Computed values

a free-standing (-111) film of 6 cation layers cut from monoclinic (P21/c) ZrO2, bare, doped with 1 Ta for Zr and 1 N for O per 44 Å² cell, dopants in the middle layers
functional: PBEsol on r2SCAN+rVV10 geometries
remark: not checked against measurements
ΔE<sub>sol</sub> for host + monoclinic TaON → doped host + monoclinic ZrO<sub>2</sub>: 0.503 eV per Ta
doping-induced change in vacuum-level offset (absolute value): 0.11 eV